Calculated properties

r²SCAN+rVV10 predicts that Cu_5/α-Al$_{2}$O$_{3}$(0001) (fluorinated surface, 15.3 bridging F nm⁻²) (most stable three-dimensional or standing geometry) has a min. d(Cu–Cu), intracluster of 2.28 Å, a distance to the nearest surface F atom of 2.12 Å, a total Bader charge of the cluster of 0.06 e, a Σm_Hirshfeld over the cluster atoms (spin only) of 1.0 μB and an E$_{adh}$, frozen free-cluster reference (positive = bound) of 0.65 eV.